DFT results

[hybrid DFT (HSE06)] monoclinic zirconia (space group P2_1/c, monoclinic), V_{O}-La_{Zr} complex, charge -2, spin 1/2, on the O site with 3 Zr at a mean 2.09 Å, about C1 symmetry, nucleus: Zr with 6 O at 2.05 to 2.35 Å, 3.31 Å from the atom with the most spin (remark: not checked against measurements; the sign means little, as η is near 1): CQ(⁹¹Zr) = 30.9 MHz, η_EFG = 0.91
[r²SCAN on HSE06 geometries] HZO (HfZrO4) (space group Pc, monoclinic), Sr_{Hf}-F_{O} complex, polar orthorhombic phase, Hf and Zr in alternate (001) planes, charge 0, spin 1/2, on the O site with 2 Hf and 1 Zr at a mean 2.11 Å, about C1 symmetry, nucleus: Zr with 7 O at 2.06 to 2.21 Å, 3.18 Å from the atom with the most spin (remark: this charge is never the stable one; the defect's images may have set the spin's place): CQ(⁹¹Zr) = 19.0 MHz, local spin population from Voronoi analysis = -0.007 electrons